When (cyclopentadienyl)trimethoxohafnium adsorbed on a full inhibitor layer of (dimethylamino)trimethylsilane (bound by SiMe3(NMe2) + H* → SiC3H9* + C2H7N; 2.5 per nm²) on amorphous HfO2 with 6.7 OH per nm² (1.19 nm² cell, gas at 10 Pa) is calculated with transition-state theory on r2SCAN+rVV10 (remark: not checked against measurements; one patch of a glass that a learned potential made; with estimated vibrations), the common logarithm of the fraction of sites occupied by the intact molecule at equilibrium at 250 °C, disregarding reactions is -6.7.